First-principles data

compound; symmetry; theory; remark; E_f [eV atom⁻¹]
Ba2ScO3Cl; P4/nmm; LDA; doubtful: it includes the strain energy of another functional's geometry; -3.4
cubic Ag₅Ca; F-43m; r2SCAN; -; -0.2